When Ti2SiGe [C2/m] (+5.4% shear strain between [001] and [010]) is calculated with DFT-LDA, the density of states within about 0.2 eV of the Fermi energy is 0.592 states/eV per atom, the elastic strain energy is 6.313 meV per atom and the stress in shear is 2.867 GPa.
When Hf2S2SeTe [P3m1, No. 156] is calculated with DFT (PBE), the density of states within about 0.2 eV of the Fermi energy is 0.309 states/eV per atom.
When Ba2Ag2PBi [P-6m2] (+1.5% biaxial strain in the (11-20) plane) is calculated with DFT (PBEsol) (remark: doubtful), the density of states within about 0.2 eV of the Fermi energy is 0.102 states/eV per atom.
We ran DFT (r2SCAN) on Ag4PdCuSn2 [Pm, No. 6] (+0.75% biaxial strain parallel to (001)) and found that its density of states within about 0.2 eV of the Fermi energy is 0.290 states/eV per atom.
We ran DFT (PBEsol) on SnTe [Fm-3m, No. 225] (in the GeTe lattice) (remark: doubtful) and found that its density of states within about 0.2 eV of the Fermi energy is 0.130 states/eV per atom.
When Fe5Co3Pt2 [P4/mmm, No. 123] is calculated with DFT (PBEsol), the density of states within about 0.2 eV of the Fermi energy is 0.785 states/eV per atom, the spin polarization around the Fermi energy is -56.43 % and the highest spin magnetic moment among all atomic sites is 2.942 Bohr magnetons.
We ran DFT (PBE) on Ti2CO [R-3m, No. 166] (+2% biaxial strain parallel to (11-20)) and found that its density of states within about 0.2 eV of the Fermi energy is 0.424 states/eV per atom, its elastic strain energy is 11.26 meV per atom and its average in-plane stress (tensile positive) is 8.499 GPa.
When In5PSb4 [R3m, No. 160] is calculated with DFT (PBE) (remark: doubtful), the density of states within about 0.2 eV of the Fermi energy is 0.047 states/eV per atom.